Computed values

PBEsol predicts that monoclinic Mg6S5Se (C2/m, monoclinic) (remark: doubtful) has an electron effective mass of 0.33 m₀.
LDA gives CdI2-type SnSe2 (+1.5% biaxial strain in the (10-10) plane) an electron effective mass of 0.36 m₀. Experiment gives SnSe2 (P-3m1) an electron mass of 0.4 m_e (single crystal, effective mass, n-type, uncertainty 0.2).
r²SCAN+D4 predicts that C26H8I2F14N2O4 (P-1) has an electron effective mass of 3.38 m₀.
PBEsol gives tetragonal PbSnCdMgS4 (I-4, tetragonal) an electron effective mass of 0.51 m₀.
HSE06 gives monoclinic ZrCdSi2O7 (C2, monoclinic) an electron effective mass of 0.55 m₀.
PBEsol predicts that tetragonal Al7PSb6 (I-4m2, tetragonal) has an electron effective mass of 0.21 m₀.
r2SCAN gives Pb4SSeTe2 (Imma) (Imma order with 62% unlike pairs) an electron effective mass of 0.18 m₀.
rVV10 predicts that chloranil (C6Cl4O2) (+1.5% biaxial strain in the (001) plane) (remark: doubtful) has an electron effective mass of 3.76 m₀.
r2SCAN gives rhombohedral Hf7Pb2O16 (R-3, rhombohedral) an electron effective mass of 0.78 m₀.
r2SCAN gives monoclinic MnCdTe2 (Cm, monoclinic) (+1% biaxial strain in the (001) plane) an electron effective mass of 0.17 m₀.
r2SCAN gives orthorhombic Cd2SbPO6 (Cmcm, orthorhombic) an electron effective mass of 0.80 m₀.
HSE06 gives orthorhombic HfSn3O8 (C222, orthorhombic) an electron effective mass of 0.34 m₀.